Relaxed structures from a DFT study of Ti(NMe2)4 adsorbed on hydroxylated rutile SnO2(110), with 4.7 terminal OH and 4.7 bridging OH per nm²

They can include metastable forms and reference structures, such as a clean host or a free molecule. Learned potentials proposed many of the starting structures, and made any amorphous part.

A slab (C8H48N4O108Sn48Ti), relaxed in r2SCAN+rVV10 with the first 90 atoms held:
217
Lattice="11.7086 0 0 4.0184 10.9974 0 0 0 39" pbc="T T F"
H 0.828 0.143 5.003
H 3.453 1.976 5.006
H 6.062 3.806 5
H 8.692 5.643 5.003
H 11.317 7.475 5.007
H 13.927 9.304 5.001
O 2.922 1.295 5.444
O 5.537 3.125 5.444
O 8.164 4.962 5.444
O 10.786 6.794 5.445
O 13.402 8.622 5.445
O 4.319 10.459 5.444
H 6.565 1.755 5.693
H 9.187 3.588 5.692
H 11.807 5.422 5.694
H 2.718 7.256 5.695
H 5.341 9.089 5.694
H 7.963 10.921 5.693
O 7.095 1.01 6.107
O 9.716 2.843 6.107
O 12.337 4.676 6.109
O 3.249 6.51 6.108
O 5.871 8.343 6.108
O 8.492 10.176 6.108
O 9.669 0.12 7.24
O 12.29 1.953 7.241
O 3.202 3.786 7.242
O 5.824 5.619 7.24
O 8.445 7.452 7.241
O 11.066 9.284 7.242
Sn 2.659 1.777 7.392
Sn 5.279 3.61 7.392
Sn 7.901 5.443 7.391
Sn 10.522 7.275 7.392
Sn 13.143 9.109 7.392
Sn 4.056 10.942 7.392
Sn 8.5 1.793 7.465
Sn 11.122 3.626 7.466
Sn 2.034 5.459 7.466
Sn 4.655 7.292 7.465
Sn 7.277 9.125 7.465
Sn 9.898 10.958 7.466
O 4.719 1.633 7.638
O 7.339 3.466 7.635
O 9.961 5.299 7.638
O 12.582 7.132 7.638
O 3.494 8.965 7.635
O 6.116 10.798 7.637
O 7.262 0.776 8.745
O 9.883 2.609 8.745
O 12.504 4.442 8.746
O 3.417 6.274 8.745
O 6.038 8.107 8.745
O 8.659 9.94 8.746
O 11.658 0.071 9.449
O 2.571 1.904 9.449
O 5.192 3.738 9.449
O 7.813 5.571 9.449
O 10.434 7.403 9.45
O 13.056 9.236 9.45
Sn 1.314 0.911 10.747
O 5.114 1.058 10.712
Sn 3.936 2.744 10.747
O 7.735 2.891 10.712
Sn 6.556 4.577 10.747
O 10.356 4.724 10.713
Sn 9.178 6.41 10.747
O 12.977 6.557 10.713
Sn 11.799 8.243 10.747
O 3.89 8.39 10.713
Sn 14.42 10.076 10.748
O 6.511 10.223 10.714
Sn 7.173 0.904 10.802
Sn 9.794 2.737 10.802
Sn 12.415 4.57 10.802
Sn 3.328 6.403 10.802
Sn 5.949 8.236 10.802
Sn 8.57 10.069 10.803
O 9.226 0.759 10.857
O 11.847 2.592 10.857
O 2.76 4.425 10.857
O 5.381 6.258 10.858
O 8.002 8.091 10.858
O 10.623 9.924 10.857
O 2.657 1.782 12.054
O 5.278 3.615 12.054
O 7.899 5.448 12.054
O 10.52 7.28 12.055
O 13.141 9.114 12.055
O 4.054 10.947 12.054
O 7.121 0.978 12.848
O 9.741 2.81 12.847
O 12.364 4.644 12.846
O 3.279 6.478 12.85
O 5.899 8.309 12.852
O 8.517 10.139 12.851
O 9.641 0.167 14.041
O 12.26 1.998 14.042
O 3.175 3.834 14.045
O 5.796 5.664 14.043
O 8.415 7.497 14.046
O 11.04 9.332 14.046
Sn 11.693 0.02 14.102
Sn 2.605 1.854 14.098
Sn 5.228 3.687 14.099
Sn 11.085 3.679 14.149
Sn 7.848 5.519 14.099
Sn 10.469 7.354 14.096
Sn 13.093 9.186 14.1
Sn 5.843 0.014 14.153
O 4.665 1.701 14.193
Sn 8.464 1.846 14.155
O 7.287 3.532 14.193
O 9.907 5.366 14.194
Sn 13.708 5.515 14.153
O 12.529 7.2 14.19
Sn 4.624 7.347 14.159
O 3.443 9.032 14.195
Sn 7.238 9.177 14.165
O 6.061 10.865 14.192
O 12.451 4.512 15.444
O 7.211 0.851 15.454
O 9.829 2.685 15.454
O 3.367 6.354 15.455
O 5.983 8.179 15.469
O 8.612 10.013 15.452
O 10.376 7.485 16.15
O 11.598 0.148 16.161
O 2.513 1.985 16.151
O 5.14 3.823 16.157
O 7.755 5.646 16.159
O 13.011 9.318 16.158
O 12.913 6.619 17.231
O 6.459 10.29 17.236
O 5.062 1.127 17.253
O 7.682 2.957 17.276
O 10.303 4.788 17.268
O 3.842 8.454 17.303
Sn 1.281 0.962 17.433
Sn 3.899 2.798 17.427
Sn 6.519 4.632 17.442
Sn 9.144 6.462 17.426
Sn 11.764 8.298 17.423
Sn 7.118 0.979 17.51
Sn 9.743 2.81 17.509
Sn 12.364 4.644 17.494
Sn 3.269 6.479 17.508
Sn 5.898 8.313 17.542
Sn 8.513 10.146 17.506
Sn 14.387 10.129 17.451
O 2.729 4.468 17.65
O 9.195 0.804 17.675
O 11.82 2.638 17.666
O 5.349 6.305 17.695
O 7.98 8.133 17.674
O 10.591 9.968 17.665
O 2.692 1.749 18.788
O 5.303 3.577 18.797
O 7.936 5.411 18.797
O 10.556 7.24 18.781
O 13.162 9.071 18.796
O 4.088 10.915 18.801
H 3.243 0.997 19.178
H 5.832 2.826 19.205
H 8.469 4.659 19.199
H 11.088 6.495 19.191
H 13.683 8.305 19.194
H 4.636 10.174 19.216
O 2.89 6.899 19.446
O 8.255 10.663 19.446
O 6.843 1.451 19.463
O 9.483 3.297 19.463
O 12.116 5.134 19.451
O 5.722 8.921 19.456
H 13.983 6.23 19.787
H 6.291 0.774 19.881
H 8.948 2.617 19.897
H 11.599 4.449 19.898
H 7.652 10.045 19.893
H 5.551 8.297 20.201
H 4.929 5.89 20.583
H 8.226 7.936 20.686
H 1.876 0.673 21.02
H 6.633 5.93 21.066
H 9.264 6.588 21.145
H 9.872 8.255 21.249
C 5.611 6.082 21.419
C 8.99 7.621 21.41
H 3.377 7.693 21.565
H 4.251 0.763 21.717
H 4.841 10.448 21.738
C 1.672 0.106 21.941
N 5.447 7.434 21.932
H 5.397 5.33 22.195
C 4.086 7.676 22.399
N 6.844 10.345 22.371
C 3.974 0.194 22.616
H 1.365 0.838 22.703
N 8.494 7.703 22.767
Ti 6.776 8.497 22.88
H 4.02 8.636 22.922
H 8.854 10.59 22.915
H 3.762 6.895 23.104
H 3.771 0.923 23.415
H 9.724 6.192 23.567
C 9.445 7.241 23.744
H 10.375 7.83 23.712
H 6.127 6.437 24.586
H 9.026 7.323 24.747
N 6.348 8.522 24.733
H 6.454 10.56 25.17
C 6.017 7.241 25.321
H 4.982 7.217 25.693
C 6.206 9.617 25.658
H 5.177 9.69 26.044
H 6.677 7.005 26.17
H 6.868 9.496 26.529

A slab (C8H48N4O108Sn48Ti), relaxed in r2SCAN+rVV10 with the first 90 atoms held:
217
Lattice="11.7086 0 0 4.0184 10.9974 0 0 0 39" pbc="T T F"
H 0.828 0.143 5.003
H 3.453 1.976 5.006
H 6.062 3.806 5
H 8.692 5.643 5.003
H 11.317 7.475 5.007
H 13.927 9.304 5.001
O 2.922 1.295 5.444
O 5.537 3.125 5.444
O 8.164 4.962 5.444
O 10.786 6.794 5.445
O 13.402 8.622 5.445
O 4.319 10.459 5.444
H 6.565 1.755 5.693
H 9.187 3.588 5.692
H 11.807 5.422 5.694
H 2.718 7.256 5.695
H 5.341 9.089 5.694
H 7.963 10.921 5.693
O 7.095 1.01 6.107
O 9.716 2.843 6.107
O 12.337 4.676 6.109
O 3.249 6.51 6.108
O 5.871 8.343 6.108
O 8.492 10.176 6.108
O 9.669 0.12 7.24
O 12.29 1.953 7.241
O 3.202 3.786 7.242
O 5.824 5.619 7.24
O 8.445 7.452 7.241
O 11.066 9.284 7.242
Sn 2.659 1.777 7.392
Sn 5.279 3.61 7.392
Sn 7.901 5.443 7.391
Sn 10.522 7.275 7.392
Sn 13.143 9.109 7.392
Sn 4.056 10.942 7.392
Sn 8.5 1.793 7.465
Sn 11.122 3.626 7.466
Sn 2.034 5.459 7.466
Sn 4.655 7.292 7.465
Sn 7.277 9.125 7.465
Sn 9.898 10.958 7.466
O 4.719 1.633 7.638
O 7.339 3.466 7.635
O 9.961 5.299 7.638
O 12.582 7.132 7.638
O 3.494 8.965 7.635
O 6.116 10.798 7.637
O 7.262 0.776 8.745
O 9.883 2.609 8.745
O 12.504 4.442 8.746
O 3.417 6.274 8.745
O 6.038 8.107 8.745
O 8.659 9.94 8.746
O 11.658 0.071 9.449
O 2.571 1.904 9.449
O 5.192 3.738 9.449
O 7.813 5.571 9.449
O 10.434 7.403 9.45
O 13.056 9.236 9.45
Sn 1.314 0.911 10.747
O 5.114 1.058 10.712
Sn 3.936 2.744 10.747
O 7.735 2.891 10.712
Sn 6.556 4.577 10.747
O 10.356 4.724 10.713
Sn 9.178 6.41 10.747
O 12.977 6.557 10.713
Sn 11.799 8.243 10.747
O 3.89 8.39 10.713
Sn 14.42 10.076 10.748
O 6.511 10.223 10.714
Sn 7.173 0.904 10.802
Sn 9.794 2.737 10.802
Sn 12.415 4.57 10.802
Sn 3.328 6.403 10.802
Sn 5.949 8.236 10.802
Sn 8.57 10.069 10.803
O 9.226 0.759 10.857
O 11.847 2.592 10.857
O 2.76 4.425 10.857
O 5.381 6.258 10.858
O 8.002 8.091 10.858
O 10.623 9.924 10.857
O 2.657 1.782 12.054
O 5.278 3.615 12.054
O 7.899 5.448 12.054
O 10.52 7.28 12.055
O 13.141 9.114 12.055
O 4.054 10.947 12.054
O 9.742 2.806 12.849
O 12.365 4.643 12.848
O 3.276 6.475 12.848
O 5.899 8.308 12.848
O 8.522 10.141 12.85
O 7.124 0.976 12.85
O 9.641 0.164 14.048
O 12.266 1.997 14.045
O 3.175 3.83 14.043
O 5.796 5.662 14.044
O 8.419 7.497 14.045
O 11.04 9.327 14.045
Sn 11.695 0.02 14.099
Sn 2.609 1.852 14.101
Sn 5.228 3.684 14.1
Sn 7.849 5.518 14.098
Sn 10.471 7.35 14.099
Sn 13.092 9.183 14.099
Sn 5.848 0.013 14.156
O 4.667 1.697 14.194
Sn 8.464 1.845 14.163
O 7.287 3.531 14.188
Sn 11.088 3.678 14.151
O 9.909 5.364 14.193
Sn 13.709 5.51 14.156
O 12.53 7.196 14.193
Sn 4.621 7.343 14.151
O 3.443 9.03 14.194
Sn 7.243 9.178 14.155
O 6.064 10.863 14.19
O 5.986 8.178 15.448
O 7.209 0.843 15.461
O 9.842 2.679 15.45
O 12.454 4.514 15.454
O 3.365 6.35 15.455
O 8.611 10.016 15.455
O 11.606 0.148 16.156
O 2.523 1.98 16.16
O 5.132 3.812 16.156
O 7.76 5.65 16.152
O 10.383 7.481 16.158
O 13.005 9.306 16.158
O 7.686 2.957 17.209
O 6.452 10.281 17.245
O 5.068 1.118 17.294
O 10.309 4.788 17.27
O 12.927 6.618 17.274
O 3.841 8.45 17.276
Sn 1.281 0.961 17.435
Sn 3.904 2.791 17.446
Sn 6.525 4.621 17.427
Sn 9.144 6.458 17.432
Sn 11.766 8.292 17.435
Sn 14.389 10.124 17.43
Sn 7.124 0.982 17.528
Sn 9.741 2.809 17.503
Sn 12.367 4.64 17.51
Sn 3.281 6.471 17.511
Sn 5.902 8.306 17.501
Sn 8.52 10.139 17.509
O 9.203 0.795 17.659
O 11.818 2.634 17.674
O 2.733 4.465 17.672
O 5.357 6.299 17.666
O 7.976 8.129 17.655
O 10.6 9.968 17.688
O 2.686 1.734 18.801
O 5.315 3.573 18.793
O 7.934 5.403 18.79
O 10.55 7.24 18.797
O 13.178 9.069 18.795
O 4.083 10.906 18.798
H 3.212 0.966 19.19
H 5.864 2.823 19.205
H 8.473 4.647 19.185
H 11.08 6.494 19.208
H 13.709 8.321 19.205
H 4.614 10.161 19.205
O 6.947 1.611 19.433
O 8.159 10.571 19.448
O 9.422 3.264 19.451
O 12.112 5.12 19.465
O 3.016 6.944 19.466
O 5.66 8.79 19.459
H 8.749 2.635 19.768
H 7.548 9.903 19.797
H 11.596 4.434 19.909
H 2.464 6.267 19.885
H 5.14 8.104 19.904
H 6.815 0.988 20.198
H 11.006 9.478 20.437
H 8.926 0.058 20.657
H 6.825 4.122 20.866
H 4.358 4.043 21.234
H 9.647 9.644 21.544
C 10.729 9.749 21.462
H 4.008 0.721 21.564
C 8.573 0.242 21.681
N 7.125 0.111 21.78
C 6.947 3.815 21.915
H 8.899 1.244 21.97
H 7.877 3.245 21.991
H 11.206 9.018 22.133
C 4.574 3.769 22.278
H 7.332 10.279 22.309
H 13.103 10.518 22.336
N 5.819 3.042 22.384
C 3.581 0.333 22.497
H 7.075 4.734 22.506
H 2.651 0.886 22.694
H 3.746 3.169 22.656
H 4.61 4.702 22.859
Ti 6.139 1.274 23.034
N 4.526 0.46 23.585
N 7.236 1.467 24.572
H 11.44 10.37 24.566
H 7.263 3.54 24.813
H 7.809 9.876 24.768
C 8.055 10.945 24.84
C 7.778 0.243 25.126
H 8.877 0.234 25.093
H 3.123 0.471 25.156
H 8.79 2.734 25.232
C 7.694 2.646 25.264
H 4.789 0.078 25.618
H 7.478 0.11 26.175
H 7.402 2.626 26.324
